* tetragonal CaY3O2N2 (I4/mmm, tetragonal): DFT (r2SCAN) transparency bandwidth above the lowest plasmon energy 1.06 eV, width of the photon-energy range with indefinite permittivity 0.00 eV, chroma 53, L* value 28, CIELAB a* 51, yellowness (b*) -15
* rhombohedral La3Mg2As2S2 (R-3m, rhombohedral): r2SCAN+rVV10 transparency bandwidth above the lowest plasmon energy 0.00 eV, width of the photon-energy range with indefinite permittivity 0.27 eV, chroma 16, L* value 46, CIELAB a* 0.00, yellowness (b*) -16
* tetragonal K2Ta2O5 (potassium tantalum oxide) (P42/mmc, tetragonal): DFT (r2SCAN) transparency bandwidth above the lowest plasmon energy 1.97 eV, width of the photon-energy range with indefinite permittivity 1.05 eV, chroma 58, L* value 53, CIELAB a* 37, yellowness (b*) 45
* tetragonal Cu4SiS5 (I-4, tetragonal): DFT (r2SCAN) transparency bandwidth above the lowest plasmon energy 0.00 eV, width of the photon-energy range with indefinite permittivity 0.00 eV, chroma 18, L* value 38, CIELAB a* -15, yellowness (b*) -9
* orthorhombic Rb3Cu5Se5 (rubidium copper selenide) (Imm2, orthorhombic): r2SCAN+rVV10 transparency bandwidth above the lowest plasmon energy 0.24 eV, width of the photon-energy range with indefinite permittivity 0.39 eV, chroma 3, L* value 45, CIELAB a* 3, yellowness (b*) -2
* tetragonal Si12C13P (I-4, tetragonal): DFT (r2SCAN) transparency bandwidth above the lowest plasmon energy 1.53 eV, width of the photon-energy range with indefinite permittivity 0.00 eV, chroma 9, L* value 45, CIELAB a* -3, yellowness (b*) -9
* cubic Zn3AlSe4 (zinc aluminum selenide) (P-43m, cubic): DFT (r2SCAN) transparency bandwidth above the lowest plasmon energy 1.05 eV, width of the photon-energy range with indefinite permittivity 0.00 eV, chroma 14, L* value 42, CIELAB a* -6, yellowness (b*) -12
* cubic MgCuSn intermetallic (F-43m, cubic): DFT (r2SCAN) transparency bandwidth above the lowest plasmon energy 0.02 eV, width of the photon-energy range with indefinite permittivity 0.00 eV, chroma 39, L* value 55, CIELAB a* 24, yellowness (b*) -31